Task: estimate the DFT-PBEsol result for neutral V(Cl) in novgorodovaite (CaCH2O3Cl) (32-atom cell, chemical potentials of the pure elements).
Answer: defect formation energy 3.62 eV

Q: What does PET-OMat-S (machine-learned potential) give for neutral H(i) in Ga3Li (space group R-3m, no. 166) (36-atom supercell at -1.6% equibiaxial strain parallel to (111), Ga-rich growth conditions)?
A: The defect formation energy is 0.71 eV.

Q: What does PET-OMAD-S (machine-learned potential) give for neutral V(In) (6-fold site) in Ni2In3 (space group P-3m1, no. 164) (30-atom simulation cell, In-rich chemical potentials)?
A: The defect formation energy is 1.98 eV.

Task: estimate the PET-OMAD-S (machine-learned potential) result for neutral Si(Ru) in RuPdSi4 (space group R-3m, no. 166) (24-atom cell, chemical potentials of the pure elements) (remark: doubtful: it relaxed to a cell whose proportions differ from the given one's by over 8%).
Answer: defect formation energy 1.72 eV

Q: What does WC give for neutral Ti(Ag) in Sc2AgTiN4 (space group P-6m2, no. 187) (32-atom cell, chemical potentials of the pure elements) (remark: doubtful: it includes the strain energy of another functional's geometry)?
A: The defect formation energy is -7.43 eV.

Task: estimate the DFT (LDA) result for a neutral Zr vacancy in TiZrS2Se2 (space group P-3m1) (24-atom cell, from the pure elements) (remark: doubtful: it includes the strain energy of another functional's geometry).
Answer: defect formation energy 7.40 eV

Task: estimate the DFT-PBEsol result for neutral Sc(Al) in Sc3AlN4 (space group Pmmm, no. 47) (+0.75% biaxial strain in the (100) plane (cubic {110}), 32-atom supercell, referenced to the pure elements).
Answer: defect formation energy -1.99 eV

Task: estimate the r2SCAN+D3(BJ)-ATM result for neutral V(O) in cuprite-type argentous oxide (space group Pn-3m, no. 224) (48-atom simulation cell, O-rich chemical potentials).
Answer: defect formation energy 0.67 eV

Task: estimate the DFT (LDA) result for neutral V(Sn) in zeta′-Au5Sn (24-atom simulation cell, Sn-rich chemical potentials) (remark: doubtful: it includes the strain energy of another functional's geometry).
Answer: defect formation energy 2.61 eV

Q: What does PET-OMat-S (machine-learned potential) give for neutral Ti(Zr) in ZrTiO4 (zirconium titanate) (space group Pnc2, no. 30) (24-atom cell, chemical potentials of the pure elements)?
A: The defect formation energy is 1.43 eV.

Task: estimate the DFT-PBEsol result for neutral O(i) in Cr3Si-type trimolybdenum silicide (32-atom simulation cell, Mo-rich chemical potentials).
Answer: defect formation energy 0.97 eV

Task: estimate the PBE+D3 result for neutral Zn(Sn) in Zn2SnGeO6 (space group R3, no. 146) (40-atom cell, chemical potentials of the pure elements) (remark: doubtful: it includes the strain energy of another functional's geometry).
Answer: defect formation energy 2.94 eV

Task: estimate the SCAN result for neutral As(In) (site 1 of 2) in In2Ga3AlAs6 (space group Pm, no. 6) (24-atom cell, chemical potentials of the pure elements) (remark: doubtful: it includes the strain energy of another functional's geometry).
Answer: defect formation energy 1.85 eV

Task: estimate the DFT-PBE result for a neutral H interstitial in TaMoC2 (space group P-6m2) (36-atom cell, from the pure elements).
Answer: defect formation energy -0.11 eV

Q: What does PET-OMat-S+D3(BJ) (machine-learned potential) give for neutral H(i) in BiSb3SeTe5 (space group Cm, no. 8) (30-atom cell, chemical potentials of the pure elements)?
A: The defect formation energy is 0.82 eV.

Q: What does DFT-PBEsol give for neutral Cu(i) in CaMgZn4As4 (space group P-1, no. 2) (30-atom cell, chemical potentials of the pure elements)?
A: The defect formation energy is 1.38 eV.